First-principles data

At the r2SCAN+rVV10 level, tetragonal Ag₂ZnGeTe₄ in I4̄ shows an energy above hull of 0.0 meV/atom, a cohesive energy of 2.94 eV/atom, a density of 5.99 g/cm³ and a formation energy with spin-orbit coupling of -0.177 eV/atom. According to DFT-r2SCAN, Mg2Si2AsP3 in C2 (remark: signs depend on the cell's orientation) has a Pockels coefficient (r63) of 1.41 pm/V and a Pockels coefficient (r22) of 0.29 pm/V. At the r2SCAN with spin–orbit coupling level, holes in AgAlSnSe4 in I-4 shows a Seebeck coefficient at 600 K (doping 1e+18 per cm³) of 707 μV/K, a Seebeck coefficient at 600 K (doping 1e+19 per cm³) of 510 μV/K, a Seebeck coefficient at 600 K (doping 1e+20 per cm³) of 327 μV/K and a Seebeck coefficient at 600 K (doping 1e+21 per cm³) of 175 μV/K. According to HSE06 with spin–orbit coupling, electron carriers in tetragonal ordered CuIn₀.₅Al₀.₅Se₂ in I4̄ has a Seebeck coefficient at 900 K (doping 1e+18 per cm³) of -392 μV/K, a Seebeck coefficient at 900 K (doping 1e+19 per cm³) of -205 μV/K and a Seebeck coefficient at 900 K (doping 1e+20 per cm³) of -75 μV/K. According to r2SCAN+rVV10, monoclinic AsP₃ in Cm (at 600 K) has a median free path (heat carriers) of 31 nm, a median speed (heat carriers) of 3.0 km/s and a median lifetime (heat carriers) of 9.3 ps. According to DFT-r2SCAN, monoclinic CuMgP₄O₁₂ in C2/c has a rms displacement along one axis at 0 K (Cu) of 0.041 Å, a rms displacement along one axis at 0 K (Mg) of 0.051 Å, a rms displacement along one axis at 0 K (P) of 0.041 Å and a rms displacement along one axis at 0 K (O) of 0.060 Å. At the DFT-r2SCAN level, monoclinic SrCa₅S₆ in C2/m (at 300 K) shows a lattice thermal conductivity (a) of 9.8 W/(m K), a lattice thermal conductivity (b) of 9.3 W/(m K) and a lattice thermal conductivity (c) of 10 W/(m K). At the DFT-r2SCAN level, trigonal BiHfSbO₆ in P3̄1c shows a highest polar longitudinal frequency of 674 cm-1.